DFT results

1. clean molybdenum (110) surface, reaction MoCl5 → MoCl4* + Cl* at a full inhibitor layer of butylphosphonic acid (bound by BuPO3H2 → PC4H10O3* + ½ H2; 5.9 per nm²), less one molecule per cell,, in-plane cell area 1.54 nm²: r²SCAN+rVV10 (remark: not checked against measurements; an unconfirmed saddle; the adsorbed precursor is ionized, so this holds only at about one per cell; the inhibitors move aside, over an unknown barrier; the reference layer relaxed to a lower form) activation barrier (from the adsorbed state) 1.37 eV
2. anatase TiO2 with 2 Er for Ti and 1 O vacancy in 8 formula units, lowest arrangement found, stress-free: PBEsol (remark: the same calculation in r2SCAN+rVV10 missed its lab check; the anatase cell is probably only metastable; the anatase cell is partly reconstructed; these methods wrongly put other TiO2 phases below rutile) energy relative to the rutile phase -81.8 meV per formula unit
3. amorphous multicomponent oxide with In, Ga and Zn cations in a mole ratio of 1:3:2, O atom (bonded to 1 In, 1 Ga and 1 Zn; 2.95 Å from the defect) (the higher in coupling of 2 such) at an O vacancy holding one H (charge +1; as H on metal; the missing O was bonded to 2 In, 1 Ga and 1 Zn; nearest metals Ga at 1.7 Å, In at 2.1 Å, In at 2.6 Å, Zn at 2.6 Å and Ga at 3.7 Å): LAK on r²SCAN geometries (remark: such values missed their lab check; a learned potential made the glass) quadrupole coupling C_Q of ¹⁷O 5.60 MHz
4. HfPtGa in P$\bar{6}$2c, No. 190, relaxed using the r2SCAN functional: HSE06 + Boltzmann transport with a constant mean free path (remark: not checked against measurements) transverse orbital magnetoresistance Δρ/ρ (averaged over three axes, with field times mean free path at 100 T nm) 1.4 %, transverse orbital magnetoresistance Δρ/ρ (averaged over three axes, with field times mean free path at 1000 T nm) 52 %, longitudinal orbital magnetoresistance Δρ/ρ (averaged over three axes, with field times mean free path at 100 T nm) 0.62 %, longitudinal orbital magnetoresistance Δρ/ρ (averaged over three axes, with field times mean free path at 1000 T nm) 17 %
5. diamond (carbon), point defect Cl$_\text{C}$, charge state +1, free-carrier scattering neglected, defect concentration 1 × 10²⁰ cm⁻³: PBEsol (partly with r²SCAN force constants) + T-matrix and Boltzmann transport (remark: the same calculation in r2SCAN missed its lab check on dopants that give free carriers; from a small supercell, whose images affect the defect strongly; the force constants are rough) mean phonon-defect scattering rate (4 THz) 2.4 ns⁻¹, mean phonon-defect scattering rate (6 THz) 18 ns⁻¹, mean phonon-defect scattering rate (8 THz) 120 ns⁻¹, mean phonon-defect scattering rate (12 THz) 380 ns⁻¹, mean phonon-defect scattering rate (16 THz) 220 ns⁻¹, mean phonon-defect scattering rate (24 THz) 130 ns⁻¹
6. α-cristobalite SiO2(101) with 4.9 Cl per nm², surface Si atom (bonded to 3 O, and to O of the adsorbate; 2.4 Å below the adsorbate-free surface's top heavy atom) beside reacted atomic O (turned into ClO (with Cl from the slab, on Si)), coverage 0.61 per nm²: r²SCAN ΔSCF on r²SCAN+rVV10 geometries (remark: its lab check passed, but had no case like this; other products may be lower) core-level Si 2p3/2 binding energy (from the vacuum level of the adsorbate-free surface, calibrated to one measured line) 109.09 eV, core-level Si 2p3/2 binding-energy shift (relative to the substrate's own line) 0.06 eV, initial-state part of the Si 2p3/2 shift (relative to the substrate's own line) 0.00 eV, final-state (screening) part of the Si 2p3/2 shift (relative to the substrate's own line) 0.06 eV
7. Al in place of one Sc atom 2.6 Å below the Sc-terminated ScSi(010) surface, axes c < a < b: rev-vdW-DF2 (remark: this method missed its lab check on pure metals) substitution energy (Al taken from solid Al, Sc returned to solid Sc) 2.45 eV
8. beta-silicon nitride, point defect As$_\text{i}$, q = +2, spin S = 1/2: r2SCAN (remark: rough, as an atom is too loosely held to be harmonic) stretching force constant between As and N (the 6 nearest N) -1.1 eV/Å²
9. elementary step TiHNCl* → TiHN* + Cl* at the N/Ti-terminated (100) surface of TiN: rev-vdW-DF2 (remark: this method missed its lab check) activation barrier from the adsorbed reactant 1.35 eV
10. cobalt disilicide (CoSi$_2$) in Fm$\bar{3}$m, No. 225, free-standing (110) slab, 1.13 nm thick,, 6-layer slab at 300 K, current in the [001] direction: RPBE on rescaled r²SCAN geometries (remark: not checked against measurements) ballistic conductance per width (Fermi level shifted by -0.2 eV) 6.04 G₀/nm, ballistic conductance per width (Fermi level shifted by -0.1 eV) 5.18 G₀/nm, ballistic conductance per width (Fermi level shifted by +0.1 eV) 7.04 G₀/nm, ballistic conductance per width (Fermi level shifted by +0.2 eV) 8.27 G₀/nm
11. CH3OH adsorbed on Al-terminated γ-TiAl(110): rev-vdW-DF2 shortest bond from adsorbate O to surface Al 2.04 Å, longest C-H bond length within the adsorbate 1.10 Å, C-O bond length within the adsorbate 1.46 Å, O-H bond length within the adsorbate 0.99 Å
12. aqueous complexation reaction [Ti(H$_3$SiO$_4$)(OH)(H$_2$O)$_4$]2+ + H$_4$SiO$_4$ = [Ti(H$_3$SiO$_4$)$_2$(H$_2$O)$_4$]2+ + H$_2$O, ligand, in any protonation state: silicate: ωB97M-V/C-PCM//B3LYP-D4 with no outer waters (remark: not checked against measurements, and ωB97M-V/SMD's mean absolute error on binding constants is 8.1 log units) log10 of the equilibrium constant at 25 °C 0.3
13. gaseous BH2(OH)⁺, doublet, cation of: hydroxyborane: ωB97X-D3(BJ) zero-point energy 0.752 eV, lowest harmonic wavenumber 283 cm-1, highest harmonic wavenumber 3788 cm-1
14. gas-phase dissociative ionization e⁻ + Ir(allyl)(CO) → Ir(CO)⁺ + allyl + 2 e⁻: r²SCAN-D4//ωB97X-D3(BJ) (remark: not checked against measurements) thermochemical threshold energy at 0 K 11.61 eV
15. wurtzite GaN with Zn on 16.7% of the cation sites and Si on 16.7% of the cation sites, stress-free, one quasi-random Ga32Zn8Si8N48 cell: r2SCAN (remark: not checked against measurements) electromechanical coupling kt² 1.2 %
16. the a fault with a vector of about [0.43 -0.36 0.5], which began as the Al-rich antiphase boundary on (2 1 0) with displacement vector 1/2[1 -1 1] in CsCl-type IrAl: PBEsol + spin-orbit coupling + Landauer transport (remark: the same calculation in r2SCAN missed its lab check on pure metals' clean boundaries; it slid to another displacement vector as it relaxed) specific resistance 5.61 fΩ m², mean electron reflection probability 63.6 %, Landauer conductance per area 0.1133 ×10¹⁵ S/m²
17. gas-phase reaction Ge(NMe2)4 + H2S → Ge(NMe2)3(SH) + HNMe2: ωB97M-V//PBE0-D3(BJ) (remark: not checked against measurements; the barrier from the reactants' complex may be much higher) activation enthalpy at 298 K (one step, from separated reactants) 61.0 kJ/mol, Gibbs energy of activation at 298 K and 1 bar (one step, from separated reactants) 111 kJ/mol, Gibbs energy of activation at 500 K and 1 bar (one step, from separated reactants) 143 kJ/mol, Gibbs energy of activation at 700 K and 1 bar (one step, from separated reactants) 175 kJ/mol
18. CN adlayer on the Al-terminated θ-CuAl$_2$(001) surface, slab cell with a surface area of 1.46 nm²: rev-vdW-DF2 (remark: not checked against measurements; the surface itself rearranges; at best metastable in rev-vdW-DF2; lies above a mixture of thinner and denser layers in rev-vdW-DF2; may be far too high, as forms that rebuild the surface were set aside) mean formation energy per adsorbate (11.6 per nm², against CH4(g), NH3(g) and H2(g)) 2.65 eV
19. CH$_2$C adsorbed on Ni-terminated δ-Ni$_2$Si(100) (axes b < a < c): r²SCAN+rVV10//rev-vdW-DF2 (remark: the same calculation in rev-vdW-DF2 missed its lab check) formation energy (against CH4(g) and H2(g)) 2.48 eV
20. clean copper (111) surface, reaction Mo(cht)(CO)3 → Mo(cht)(CO)2* + CO* (Mo(cht)(CO)3 = tricarbonyl(cycloheptatriene)molybdenum), in-plane cell area 0.88 nm²: rev-vdW-DF2//r²SCAN+rVV10 (remark: not checked against measurements) reaction energy (from the separated reactants to the adsorbed products, with the surface annealed) -1.35 eV
21. amorphous multicomponent oxide with In, Ga and Zn cations in a mole ratio of 3:1:2, Zn atom (bonded to 4 O; 2.90 Å from the defect) at an O vacancy (charge +2; the missing O was bonded to 3 In and 1 Zn; nearest metals In at 2.4 Å, In at 2.4 Å, In at 2.4 Å, Zn at 2.9 Å and In at 3.2 Å): HSE06 on r²SCAN geometries (remark: such values missed their lab check; a learned potential made the glass) quadrupole coupling C_Q of ⁶⁷Zn -24.2 MHz
22. gallium(III) oxide (Ga$_2$O$_3$) in C2/m, No. 12, (100) slab, β-gallia-type structure, axes b < c < a, β = 104°, 17.9 Å slab, relaxed in the 1×1 cell, cut between atomic planes 1.83 Å apart, with O outermost on both sides, for the Ga atom 0.89 Å below the outermost atom: r2SCAN outward displacement from the bulk site 0.08 Å, lateral displacement from the bulk site 0.02 Å, Bader charge 1.90 e, shortest Ga-O distance 1.858 Å
23. gas-phase dissociative ionization e⁻ + SiCl2(NCMe) → SiCl(NCMe)⁺ + Cl + 2 e⁻, NCMe: acetonitrile: CCSD(T)//ωB97X-D3(BJ) (remark: not checked against measurements) thermochemical threshold energy at 0 K 10.15 eV
24. CH$_3$C(C)CH* → CH$_3$CC* + CH* on Al-terminated Al$_3$Ti(110): harmonic transition-state theory on r²SCAN+rVV10//rev-vdW-DF2 (remark: the same calculation in rev-vdW-DF2 missed its lab check on barriers) log10 of the forward rate constant in s⁻¹ (200 °C) -2.4, log10 of the forward rate constant in s⁻¹ (300 °C) 0.2, log10 of the forward rate constant in s⁻¹ (400 °C) 2.1, log10 of the backward rate constant in s⁻¹ (300 °C, per site at unit coverages) 5.3
25. HF$_2$⁻-mediated Si–N bond scission in the SiBN model cluster Si(NH$_2$)$_3$-NHBH$_2$ in water, with 3 extra explicit water molecules and 1 M etchant, via an associative route: B3LYP-D4/C-PCM (remark: this method missed its lab check; probably overstates the barrier, as another protonated group would leave first; a lower path may exist; ωB97M-V's Si-N barriers are far below those from measured etch rates) Gibbs energy rise at 25 °C (between the two points that set ωB97M-V's barrier) 99.2 kJ/mol
26. hafnium orthosilicate (HfSiO$_4$) in I4$_1$/amd, No. 141, (Vac$_\text{O}$–B$_\text{Si}$) defect complex, lowest-energy configuration for each charge state: r2SCAN (remark: not checked against measurements) relaxation volume (charge 0) -5.1 Å³
27. isolated neutral Be–Ga atom pair, energies in the center-of-mass system, collision at zero impact parameter, lowest state found: scalar-relativistic r²SCAN (remark: not checked against measurements) distance of closest approach (at 1 eV) 1.689 Å, distance of closest approach (at 3 eV) 1.508 Å, distance of closest approach (at 10 eV) 1.244 Å, distance of closest approach (at 30 eV) 0.961 Å, distance of closest approach (at 100 eV) 0.691 Å, distance of closest approach (at 300 eV) 0.4917 Å
28. c-indium(III) oxide, point defect Ru$_\text{i}$: r2SCAN (remark: the spin is unsure; a lower state may be missing) local moment on the Ru atom (charge +3, in its PAW sphere) 0.81 μB
29. gas-phase reaction Ni(acac)2 + H2O → Ni(OH)(acac) + Hacac, acac: acetylacetonato: ωB97M(2)//PBE0-D3(BJ) (remark: not checked against measurements; a ground state's spin is unsure) reaction enthalpy at 298 K 147.2 kJ/mol
30. bare GaN(10-10), C atom (bonded to 3 H and C) of intact adsorbed acetic acid, coverage 1.01 per nm²: r²SCAN on r²SCAN+rVV10 geometries (remark: at best metastable, as a reacted form is lower) Bader charge of C (ground state) 0.02 e, Bader charge of C (with the core hole, counting its charge) -1.12 e, adsorbate's gain of Bader electrons with the core hole (which overstates the charge transfer) 0.25
31. adsorbate-free amorphous HfO$_2$, reaction Hf* + ZrCl4(g) → [1 Zr in Hf's place]* + HfCl4(g) at a top Hf atom (originally bonded to 5 O), 1.19 nm² slab cell: HSE06-D3(BJ)//r²SCAN+rVV10 (remark: not checked against measurements; one patch of a glass that a learned potential made) reaction energy of the conversion -0.06 eV
32. reaction Ru(dmbd)(CO)* → Ru(CO)* + dmbd* on Ru(10-11), dmbd: 2,3-dimethylbutadiene: rev-vdW-DF2 (remark: this method missed its lab check; close to its periodic image, so may depend on the cell's size; a much lower path may exist; no saddle, and the path may rise further) energy of the proposed path's top above the adsorbed reactant 1.06 eV